Calculated properties

compound & space group & case & theory & result \\
\hline
BaCaIrGa & R3m & - & PBEsol & atomic volume 31.3 A^3/atom \\
NaCaClBr2 & Cmcm & - & PET-OMat-S (machine-learned potential) & Debye temperature Θ_D from the average sound velocity 156.1 K \\
As2SSe2 & C2/m & - & r2SCAN+D3(BJ) & highest zone-center phonon frequency of the computed cell 269.5 1/cm \\
Cd4HgS5 & I-4 & - & PET-OMAD-S (machine-learned potential) & C44 24.72 GPa; ν_VRH 0.374; longitudinal wave velocity of the polycrystalline aggregate 3.885 km s⁻¹; aggregate shear-wave velocity V_S 1.743 km s⁻¹; Debye temperature Θ_D from the average sound velocity 200.6 K \\
CuGaSn & F-43m & - & PET-OMAD-S (machine-learned potential) & longitudinal wave velocity of the polycrystalline aggregate 3.541 km s⁻¹; aggregate shear-wave velocity V_S 1.438 km s⁻¹; Debye temperature Θ_D from the average sound velocity 182.7 K \\
Sr2YAgSe4 & P2/m & external pressure of 2 GPa & evGW0@r2SCAN & calculated energy gap 1.97 eV \\
Rb2SrCdCl6 & Fm-3m & - & r2SCAN+D3(BJ) & calculated energy gap 5.03 eV \\
ZrVN2 & Pmma & on the lattice of ZrTiN2 & r2SCAN & density of states N(E) averaged over approximately E_F ± 0.2 eV 0.341 states/eV per atom; spin polarisation of the electronic states near the Fermi level 19.11 %; largest on-site spin moment 1.199 μ_B \\
Ca2ZnPAs & Cmc21 & - & r2SCAN+D3(BJ) & harmonic mean of the directional hole effective masses 0.388 mₑ \\
Zr2Zn3Ge & Pmm2 & - & HSE06 & atomic volume 17.1 A^3/atom \\
K2TlTaSe4 & I-42m & (001)-plane biaxial strain: -3.6% & r2SCAN+D3(BJ)+SOC & atomic volume 29.1 A^3/atom \\
cubic Hf3N4 & I-43d & under uniaxial strain of +3% in the [110] direction & PET-MAD-S 1.6 (machine-learned potential) & strain energy per atom 4.802 meV per atom; σ (uniaxial, tension positive) 4.059 GPa \\